| compound | symmetry | system | functional | remark | result |
|---|---|---|---|---|---|
| rhombohedral Ni2PdGe4 | No. 166 | - | GGA-PBEsol | - | density of states within about 0.2 eV of the Fermi level 0.341 states/eV per atom |
| Fe5Ni | P4/mmm | -3% uniaxial strain along [001] | SCAN+rVV10 | not the ground state | density of states within about 0.2 eV of the Fermi level 0.758 states/eV per atom; spin polarisation near the Fermi level -63.84 %; largest spin moment on one atom 2.819 μB |